Compound; Space group; Case; Theory; Fe–O distance to the 4 nearest O neighbors [Å]; Fe–O distance (5th to 6th nearest O atoms) [Å]; Fe–Al distance to the 2 nearest Al neighbors [Å]
alpha-Al2O3; R-3c; interstitial Fe, charge +3, 1 unpaired electron; DFT (PBEsol); 1.89; 1.91; 2.26